Calculated properties

1. MgGa2SnN4 (Pm, #6), neutral point defect Mg_Sn, 32-atom supercell: r2SCAN meta-GGA theoretical largest energy gap near the Fermi level 1.221 eV, theoretical E_gap (HOMO-LUMO) 0.000 eV
2. Ti2PdNi2 (P4/mbm), (100) surface, 6.7 Å film: AM05 work function Φ 3.42 eV
3. Cs2MgZnTl2F8 (Amm2, #38): GAM cell volume per atom 19.2 A^3/atom
4. MgTe (Pmmn), (010) surface, 14.0 Å film: SCAN+rVV10 ionization potential 6.02 eV
5. (11-20) SrGeF6 surface (R-3m, #166), 3.6-Å-thick slab: optB88-vdW conduction band minimum below the vacuum level 3.44 eV
6. Y6TaNbO14 (C2/m, #12), neutral point defect V_O (site 1 of 5), 44-atom supercell: DFT (PBEsol) theoretical largest energy gap near the Fermi level 2.092 eV, theoretical E_gap (HOMO-LUMO) 0.956 eV
7. (11-20) ScMoO2 surface (R-3m, #166), 9.1-Å-thick slab: r2SCAN meta-GGA (remark: doubtful: a missing or small moment may come from starting with too little spin, or none) electronic density of states near the Fermi level (within about 0.2 eV) 0.443 states/eV per atom
8. TbFe4Al8 (I4/mmm, #139): PBEsol+DMFT largest lasting magnetic moment of any d shell in the paramagnetic regime 0.944 Bohr magnetons, maximum equal-time d-shell moment 1.902 Bohr magnetons
9. V2NbTa2C5 (R-3m), neutral V-on-Ta antisite, 40-atom cell, from the pure elements: DFT (PBEsol) E_form 0.36 eV
10. TiWCN (P3, #143): r2SCAN meta-GGA electronic density of states near the Fermi level (within about 0.4 eV) 0.332 states/eV per atom
11. SrAg2InGa (Imm2, #44), neutral point defect Ga_i, 25 atoms per supercell, pure elements as reference: MS-B86bl (remark: doubtful: it includes the strain energy of another functional's geometry) E_form 0.88 eV
12. (10-10) Sn2NiF6 surface (P-3, #147), 10.1-Å-thick slab: HSE06 hybrid DFT max. atomic spin moment m_s 1.779 Bohr magnetons
13. Mg6SnO8 (Fm-3m), Au substituting for Mg, 1 in 24: mBEEF cell spin magnetic moment 0.999 Bohr magnetons, max. atomic spin moment m_s 0.510 Bohr magnetons
14. (110) Cs2KRhCl6 surface (Fm-3m, #225), 11.2-Å-thick slab: SG4 (remark: doubtful: it includes the strain energy of another functional's geometry) specific surface energy 0.18 J m⁻²
15. Ti4BiN2S (P-6m2): r2SCAN+SOC electronic density of states near the Fermi level (within about 0.2 eV) 0.501 states/eV per atom
16. Nb2Fe (I4/mmm, #139): DFT (PBEsol) magnetization M 0.23 μB/atom